Calculated properties

Calculations on the Hg_Sn defect in rutile tin dioxide (space group No. 136) (charge +1, spin 1/2, about C2h symmetry, nucleus: Sn with 6 O at 2.05 to 2.11 Å, 3.65 Å from the atom with the most spin, mean of 4 alike) with HSE06 (remark: the isotropic part lacks core polarization) yield an a_iso(¹¹⁹Sn) of 16.4 MHz and an A_dip(¹¹⁹Sn) (A∥ = A_iso + 2A_dip) of -0.77 MHz.

With r²SCAN+rVV10, we obtain for the etch step (*Si)2(*SiI)SiI + I(g) → Si-I-Si, with the radical bridging the two atoms whose bond has parted (I• breaking the Si-Si back bond) on Si(100)-(2×1):I with one I on each dimer atom (simulation cell with a 1.18 nm² cross-section parallel to the surface) (remark: includes the strain of a crowded layer; without the halogen atom's spin-orbit coupling) a zero-point correction to the adsorption energy before reaction of 0.01 eV.

With RPBE//r²SCAN+rVV10, we obtain for the etch step (*N)SiF3 + HCl(g) + H2O(g) → *NH + H2O(g) + SiClF3(g) (HCl breaking the last Si-N back bond, with H2O as the proton's relay; once the site has reacted with 2 HF; the site also has a dative bond) on beta-Si3N4 (0001) surface bearing 6.0 NH2 and 6.0 NH per nm² (simulation cell with a 1.50 nm² cross-section parallel to the surface) (remark: not checked against measurements; a proton is already shared or passed in the adsorbed state; the reference surface relaxed to a lower form) an E_coads of both molecules before reaction (negative if bound) of -0.65 eV.

With r²SCAN+rVV10 + harmonic transition-state theory, we obtain for the oxygen vacancy near the interface between amorphous Al2O3 and SnO(001) (2.7 Å into the SnO from interface 1, total charge 0, reaction: the O vacancy + H2 → 2 H on its cations) (remark: one path at one site in one model; only H's modes are counted; no tunnelling; not checked against measurements) a H/D KIE for the forward step at 125 °C of 3.9, a H/D KIE for the forward step at 400 °C of 2.7, a factor by which the reverse reaction is faster with hydrogen than with deuterium at 125 °C of 1.7 and a factor by which the reverse reaction is faster with hydrogen than with deuterium at 400 °C of 1.5.

With TASK on r²SCAN geometries, we obtain for indium-doped Si3Ge (P-4m2) containing 3.8×10²⁰ cm⁻³ of substitutional In_Ge (3.12% of that sublattice) (ordered alloy, periodically repeated neutral dopants, lattice constants fixed at the undoped r2SCAN values, no SOC) (remark: not checked against measurements) an energy of the conduction valley at 0.33 of the way from Γ to Z relative to the band edge in the undoped host of 0.254 eV and a change on doping of the conduction-band valley energy at 0.33 from Γ to Z relative to EC of 0.000 eV.

With r²SCAN ΔSCF, we obtain for the B_Be–Vac_Be complex in bromellite (beryllium oxide) (charge -1, atom: O with 1 B at 1.42 Å and 2 Be at 1.62 Å, 1.4 Å from the defect) (remark: such values missed their lab check) a binding-energy shift of the O 1s photoemission peak from its position in the defect-free material of -0.67 eV, an O 1s BE shift due to initial-state effects, relative to the perfect lattice of -0.82 eV and a screening contribution to the O 1s binding-energy shift with respect to the pristine crystal of 0.15 eV.

Calculations on Si on Ge's site next to interstitial F in diamond-cubic Ge (space group Fd-3m) (at the measured lattice, charge +1, C1 symmetry, local vibrational mode: the highest of 4, shared by the defect's Si and F) with PBEsol yield an ω_harm (64-site cell, 1 k-point) of 603 1/cm.

Calculations on Hf diffusion via vacancies in trimolybdenum silicide (space group No. 223) (substitutional on the Mo site, paired with V_Mo) with optB86b-vdW on r²SCAN geometries (remark: the same calculation in r2SCAN missed its lab check) yield a diffusion activation energy at constant vacancy concentration of 2.96 eV.

With r²SCAN + one-dimensional multiphonon theory with HSE06 coupling, we obtain for Si on Al's site in alpha-Al2O3 (space group R-3c) (net spin 1 μB at charge 0 and 0 μB at charge -1, in a metastable form at charge 0) (remark: it has rearranged away from the named sites; one charge is never the lowest (negative U); other routes probably dominate; such values missed their lab check badly, and real capture can be far faster) a σp(T = 300 K) for direct multiphonon capture of a hole at a defect of charge -1 of 1.3e-24 cm².

With transition-state theory on rev-vdW-DF2//r²SCAN+rVV10, we obtain for the etch step (*O)SiF3 + FNO(g) → *ONO + SiF4(g) (FNO breaking the last Si-O back bond; once the site has reacted with 2 HF) on amorphous SiO2 with 4.1 × 10¹⁴ F atoms/cm² (scission of the 1.60 Å bond at the Si with starting bonds Si-F 1.56, 1.57, 1.57 Å and Si-O 1.60 Å, in-plane cell area 1.45 nm²) (remark: r2SCAN+rVV10 missed its lab check on barriers; a lower path may exist; one patch of a glass that a learned potential made; one site of one small amorphous model; the surface is metastable, as it has a lower form) a log10(r/s⁻¹) for barrier crossing per vacant site from the gas at 1 Torr and 25 °C of -4.3, a log10(r/s⁻¹) for barrier crossing per vacant site from the gas at 1 Torr and 250 °C of -2.4, a log10(r/s⁻¹) for barrier crossing per vacant site from the gas at 1 Torr and 600 °C of -1.1, a log10 of the rate constant in s⁻¹ for passage from the adsorbed state through the TS at 25 °C of 0.3, a log10 of the rate constant in s⁻¹ for passage from the adsorbed state through the TS at 250 °C of 4.6 and a log10 of the rate constant in s⁻¹ for passage from the adsorbed state through the TS at 600 °C of 6.9.

Calculations on the Pt_Al defect in aluminum nitride (total magnetic moment 3 μB for q = 0 and 2 μB for q = -1) with HSE06 yield a ΔQ in the one-dimensional configuration coordinate diagram (0/-1) of 2.12 amu^½ Å and a largest shift in atomic position between the relaxed 0 and -1 charge states of 0.16 Å.

Calculations on the B-H pair (interstitial B and interstitial H) in molybdenum (space group No. 229) (108-site supercell, B–H distance 2.41 Å, 2 shared host neighbors, B coordinated by 6 Mo and H by 4 Mo) with r2SCAN (remark: not checked against measurements) yield a binding energy Eb (positive values indicate an attractive interaction) of 0.047 eV.

With RPBE on r²SCAN+rVV10 geometries, we obtain for one Cr adatom on freestanding perfect 1H-MoS2 monolayer with the in-plane lattice expanded by 4% biaxially (remark: not checked against measurements; assumes that the spin changes freely) an energy barrier for passing through the monolayer from the landing site of 1.57 eV.

With transition-state theory on RPBE with r²SCAN+rVV10's prefactor, we obtain for Fe/Ag(100), single adatom at a close-packed step (remark: the same calculation in r2SCAN+rVV10 missed its lab check on barriers; the adatom is metastable, as it's lower once it enters or rearranges the surface; the prefactor is assumed, and may be tenfold off; only a scale, as the barrier is under 3 kT) a step-edge exchange rate per path for adatom descent at 400 °C of 2.2e+11 s⁻¹.

With HSE06, we obtain for Cr_Mo–H_ad complex in free-standing monolayer 2H-MoSe2 (remark: the same atoms are lower as another defect; such sites, shapes and spins missed their lab check) a nearest-neighbour H–Se distance in charge state -1 of 1.49 Å, an elevation of the hydrogen atom above the sheet's outer plane of atoms with charge -1 of 1.17 Å, a H Bader charge, charge state -1 of -0.09 e, a nearest-neighbour Cr–Se distance in charge state -2 of 2.41 Å, a Cr Bader charge, charge state -2 of 1.10 e and a nearest-neighbour H–Se distance in charge state -2 of 1.49 Å.

With r²SCAN+rVV10, we obtain for a surface Ru atom (bonded to 6 Al and 4 Ru, and to C and Co of the adsorbate; level with the adsorbate-free surface's top heavy atom) beside intact adsorbed dicobalt hexacarbonyl tert-butylacetylene on bare RuAl(110) (coverage 1.00 per nm²) (remark: partly dissociated, with a bond stretched by over 18%; at best metastable, as a reacted form is lower) a shortest Ru–Al bond length of 2.51 Å, a max. Ru-Al bond distance of 2.65 Å, a min. Ru-Ru bond distance of 2.90 Å, a longest Ru–Ru bond of 3.03 Å, a substrate–adsorbate bond distance d(Ru–C) of 1.98 Å and a substrate–adsorbate bond distance d(Ru–Co) of 2.53 Å.